We ran MACE-MPA-0 (machine-learned potential) on Ti4CN3 (Cmmm) (+1.6% uniaxial strain along [001]) and found that its volume is 10 Å³ per atom.
We ran DFT (PBEsol) on BaCaNb2O6 (P4/mmm) (-0.75% biaxial strain in the (110) plane) and found that its strain normal to the (110) plane is 0.711 %.
We ran PET-OMat-S (machine-learned potential) on hexagonal GeO2 (+2% equibiaxial strain in (10-10), other strain components zero) and found that its energy relative to the unstrained cell is 3.667 meV/atom and its mean in-plane stress, positive in tension is 1.954 GPa.
When RhCo (P-6m2) is calculated with PET-OMat-S (machine-learned potential), the shear modulus (Hill average) is 107.6 GPa, the Young's modulus (Hill average) is 257.5 GPa, the elastic constant C11 is 300.8 GPa, the elastic constant C12 is 64.36 GPa, the elastic constant C13 is 57.20 GPa and the elastic constant C33 is 312.9 GPa.
When monoclinic SnSi3CGe3 (Cm) (+3% equibiaxial strain in (001), other strain components zero) is calculated with PET-MAD-S 1.6 (machine-learned potential), the energy relative to the unstrained cell is 21.32 meV/atom and the mean in-plane stress, positive in tension is 5.450 GPa.
When monoclinic ordered Sn0.5GeSi1.5N4 (Pm) (under biaxial strain of -2.4% in the (010) plane) is calculated with DFT (r2SCAN) (remark: without LO-TO splitting), the highest zone-center phonon frequency is 1057 cm⁻¹.
We ran WC on Li2BiNbO6 (Fm-3m) (remark: doubtful) and found that its hole mass (harmonic mean over directions) is 1.610 m_e.
We ran DFT (PBEsol) on tetragonal ordered AlP0.8As0.2 (I-4) and found that its bulk modulus is 84 GPa.